B2GP-PLYP-D3(BJ)//ωB97X-D3(BJ) run on Cl⁺ fragment ion production via e⁻ + SiHClBr2 → SiHBr2 + Cl⁺ + 2e⁻ in the gas phase (remark: not checked against measurements) finished: thermochemical onset at 0 K = 17.43 eV
ωB97X-D3(BJ) run on gaseous Fe(CO)3(SMe2)⁻, doublet, anion of: tricarbonyl(dimethyl sulfide)iron finished: highest CO ligand spin population (Hirshfeld) = 0.00, Hirshfeld spin population on the dimethyl sulfide ligand = 0.05
r²SCAN+rVV10 run on t-HfO2 (101) slab in vacuum (P42/nmc, 5 cation layers), indexed to lattice parameters 3.6, 3.6 and 5.2 Å, both faces N-substituted, each with 1 × (2 N for 3 O) per 45 Å² cell (remark: not checked against measurements; it may have no barrier to the lower form; only metastable) finished: mean bond length of N bound to 4 cations (inside the film) = 2.17 Å, mean Bader charge of N bound to 4 cations (inside the film) = -1.70 e
r²SCAN+rVV10 run on polar orthorhombic (Pca21) ZrO2 with Ca on 3.12% of the cation sites and compensating vacancies on 1.56% of the O sites, at zero stress, one Zr31CaO63 SQS realization, spatially uniform switching, roles of polar and spacer layers exchanged (remark: not checked against measurements) finished: ferroelectric switching energy barrier = 40.4 meV per formula unit, ΔE(reversed − initial), same dopant site occupancy = 18.3 meV per formula unit, Ps along c (ΔP/2) = 49.0 μC/cm²